DFT results

HfCl₂Br₂ [P2/c] was studied in r2SCAN+D3(BJ), where its ΔHf equals -1.98 eV atom⁻¹.